BeHgMnSe$_{3}$ in Imm2, orthorhombic | PET-OMat-S (machine-learned potential) (remark: not the ground state) | shear modulus (Hill average) 19.58 GPa | Young's modulus (Hill average) 52.31 GPa | Poisson's ratio (Hill average) 0.336 | longitudinal speed of sound in a polycrystal 3.704 km/s | transverse speed of sound in a polycrystal 1.843 km/s | elastic Debye temperature 213.2 K
Pb$_{4}$CdS$_{3}$Se$_{2}$ in I4mm, tetragonal | HSE06 | mean electron effective mass 0.21 electron masses
AgCuHgGeS4 in I-4 | PBEsol | volume 20.9 Å³ per atom
NiAu$_{4}$Li in P4/mmm, tetragonal | r²SCAN+rVV10 | density of states within about 0.2 eV of the Fermi level 0.476 states/eV per atom
Ba$_{4}$PTe$_{2}$I in I4/mmm, tetragonal | PBEsol | formation energy -1.62 eV per atom
Au$_{3}$Zn in Cmmm, orthorhombic, same cell size and shape as Au$_{3}$Ag | r2SCAN | calculated band gap 0.00 eV
Al$_{3}$NbO$_{7}$ in Cmcm, orthorhombic | r2SCAN | formation energy -2.83 eV per atom
Cd2HgZnS4 in R3m, +1% uniaxial strain along [1-100] | DSH+SOC | calculated band gap 1.93 eV